Calculated properties

According to GGA-PBEsol, a S-for-Br substitution (S_{Br}) in AgCs2SbBr6 double perovskite (Fm-3m) (substitution level 1/18) has a lattice constant a of 10.99 Å, a mean distance from the doped site to its 2 nearest neighbours of 2.431 Å and a change in volume per atom of -2.320 %.